DFT results

(111) face of TiN with a full O adlayer, one-third H-capped, occupying the positions of the missing next N layer, F atom (bonded to Ti of the surface; accepting an H bond from O) of reacted NF3 (split into F2N (on Ti) and F (on Ti)), θ = 1.08 nm⁻²
functional: r²SCAN+rVV10
remark: an idealized termination; other products may be lower
bond length F-Ti (to the surface): 1.81 Å
hydrogen-bond length from H to its acceptor (accepted from O): 1.96 Å
height above the adsorbate-free surface's top heavy atom: 2.1 Å

clean (001) face of TiSi2 in the C54 structure, F atom (bonded to Ti of the surface; one of 3 alike) of reacted hexafluorobutadiene (split into C4F3 (on Si and Ti) and 3 × F (on Ti)), θ = 0.64 nm⁻²
functional: r²SCAN+rVV10
remark: the thin slab distorts; the surface is metastable, as it has a lower form; other products may be lower
bond length F-Ti (to the surface): 1.81 Å
height above the adsorbate-free surface's top heavy atom: 1.9 Å